{"formula": "Cu at the Σ3 symmetric tilt GB (coherent twin, plane (112), axis [1-10]) in bcc Mo", "case": "substituting for Mo, 8.22 solute atoms per nm²", "xc": "LAK + Landauer transport", "remark": "the same calculation in r2SCAN missed its lab check on pure metals' clean boundaries; may not be converged", "solute-induced increase in specific grain boundary resistance [fΩ m²]": 0.217, "RA product [fΩ m²]": 0.893, "mean electron reflection probability [%]": 50.7, "specific Landauer conductance (per unit area) [×10¹⁵ S/m²]": 0.5681}
{"formula": "Cl-decorated asymmetric Σ75 (3 -4 0)/(2 -11 10) GB (52.2°) in fcc Cu", "case": "lowest arrangement found, 8.34 solute atoms per nm²", "xc": "PBEsol + Landauer transport", "remark": "the same calculation in r2SCAN missed its lab check on pure metals' clean boundaries; the solute changed the boundary's structure", "solute-induced increase in specific grain boundary resistance [fΩ m²]": 1.326, "RA product [fΩ m²]": 1.52, "mean electron reflection probability [%]": 64.0, "specific Landauer conductance (per unit area) [×10¹⁵ S/m²]": 0.4207}